Calculated properties

With MACE-MPA-0+D3(BJ) (machine-learned potential), we obtain for a neutral H vacancy in a sheet of Si3H (32-atom cell, Si-rich) a formation energy E_f of 0.9 eV.